DFT results

PET-OMAD-S (machine-learned potential) run on ilmenite-type magnesium metagermanate finished: C44 = 81.61 GPa, ν_VRH = 0.269, polycrystalline longitudinal sound velocity = 7.816 km/s, polycrystalline shear wave velocity = 4.395 km/s, θD^el = 680.6 K [experiment: longitudinal speed of sound = 7.97 km/s (ilmenite structure, polycrystal), transverse speed of sound = 4.21 km/s (ilmenite structure, polycrystal)]